DFT results

(110)-oriented anatase hafnia surface, 8.4-Å-thick slab by GGA-PBEsol => ionization potential 6.4 eV
GeSbTe in Pnna, orthorhombic, 2D form, 2 ML by r2SCAN meta-GGA => ionization potential 5.2 eV